{"compound": "A15 Nb3Rh", "method": "optPBE-vdW", "enthalpy of formation [eV per atom]": -0.28}
{"compound": "ordered PbHf0.5Zr0.5O3", "space_group": "Imm2", "method": "MACE-MPA-0 (machine-learned potential)", "enthalpy of formation [eV per atom]": -2.61}